Simulation summary

LDA run on silver(I) sulfide (Ag2S) (Cmcm, orthorhombic), Cu(Ag) (6-fold site), substituted fraction x = 1/16 finished: ΔE_sub = -0.13 eV
r²SCAN run on LaPt2Ag3 (P6/mmm, hexagonal), Y(La), substituted fraction x = 1/6 finished: ΔE_sub = 0.39 eV